compound, symmetry, theory, average electron effective mass [m_0]
Lu2Pt2O7, Fd-3m, mBJ, 1.30